Task: estimate the PET-OMAD-S (machine-learned potential) result for Zn2InHgAl2 (P4mm, tetragonal).
Answer: energy of mixing from ZnInAl and ZnHgAl in the P4/nmm structure 3.167 meV/atom

Task: estimate the optPBE-vdW result for Zn4InHg3Al4 (I4mm).
Answer: energy of mixing from ZnInAl and ZnHgAl in the P4/nmm structure 1.454 meV/atom